Simulation summary

| Formula | Space group | Theory | Remark | Formation energy [eV/atom] |
|---|---|---|---|---|
| Sn2Se3Te | P-6m2 | DFT-HSE06 | doubtful: it includes the strain energy of another functional's geometry | -0.03 |